DFT results

K2CaMgAs2 (No. 115) by DFT (PBEsol) => C33 43.18 GPa, C44 10.54 GPa, νH 0.258, speed of sound (longitudinal, polycrystalline) 4.128 km/s, speed of sound (shear waves, polycrystal) 2.358 km/s, Debye temperature from elastic wave velocities 253.2 K
IrCo7 (No. 225) by r2SCAN+SOC => D(E) averaged from about 0.2 eV below to about 0.2 eV above EF 0.731 states/eV per atom, largest on-site spin moment 1.958 Bohr magnetons, largest single-atom μ_orb (magnitude) 0.104 Bohr magnetons
W3VCN (No. 44), +3% biaxial strain in the (010) plane by LDA (VWN) => D(E) averaged from about 0.2 eV below to about 0.2 eV above EF 0.444 states/eV per atom
6H-SiC, +1% biaxial strain in the (10-10) plane by DFT (r2SCAN) => length of lattice vector c 15.26 Å, ρ 3.168 g/cm³, nearest-neighbor distance averaged over all atoms 1.888 Å, shortest bond length from Si to its first coordination sphere 1.888 Å, maximum first-shell Si–neighbour separation r_max 1.910 Å, strain perpendicular to the (10-10) plane -0.299 %; vs experiment: unstrained SiC (α (6H), P63mc): density = 3.2 g/cm³; unstrained SiC (α, 6H, P63mc): a = 3.073, c = 15.07 Å
Na3SeO4H (P-43m) by DFT (LDA) => total (electronic + ionic) dielectric constant 7.1
NaTlFe2S4 (No. 8) by DFT (PBEsol) (remark: not the ground state; doubtful) => D(E) averaged from about 0.4 eV below to about 0.4 eV above EF 0.695 states/eV per atom, maximum zone-centre phonon frequency ω_max of the modelled cell 451.1 cm-1
Au2AlAsS4 (P1) by DFT (r2SCAN) (remark: doubtful: it relaxed to a cell whose proportions differ from the given one's by over 8%) => conduction-band effective mass 1.77 m₀
wurtzite InSb, +1.5% uniaxial strain along [0001] by DFT (r2SCAN) => average transverse strain -0.266 %
BeZnTe2 (Pmn21), +1.2% uniaxial strain along [001] by vdW-DF2 => calculated band-gap energy 1.47 eV
WCrB2 (No. 38) by PET-OMat-S (machine-learned potential) (remark: without LO-TO splitting) => highest Γ-point phonon frequency 741 cm-1
BeZnSe2 (No. 115) by MACE-MPA-0 (machine-learned potential) => V/N 20.5 Å³ per atom
Ga4NAs2Sb (I-42m) by rev-vdW-DF2 (remark: doubtful: it includes the strain energy of another functional's geometry) => enthalpy of formation -0.21 eV/atom
BaTiF6 (Cmme) by r2SCAN+D3(BJ) (remark: doubtful) => harmonic average of the effective mass of holes over crystal directions 2.260 m₀
AgInS2 (R-3m) by PET-OMAD-S (machine-learned potential) => enthalpy of formation -0.39 eV/atom
Ti4Ru3Ag (Pmmm) by PET-OMat-S (machine-learned potential) => enthalpy of formation -0.47 eV/atom
ordered Cs0.5Rb1.5Te (No. 115) by PBEsol+D3(BJ) => V/N 48.6 Å³ per atom